Simulation summary

* orthorhombic Cu6AlSn in Pmm2, #25, neutral missing Al atom (VAl), 32 atoms per supercell, pure elements as reference: PBE (remark: doubtful: it includes the strain energy of another functional's geometry) formation energy 2.25 eV
* tetragonal CdZnS2 in P-4m2, #115, neutral Cd-on-S antisite defect (CdS), 32 atoms per supercell, pure elements as reference: WC (remark: doubtful: it includes the strain energy of another functional's geometry) formation energy 4.29 eV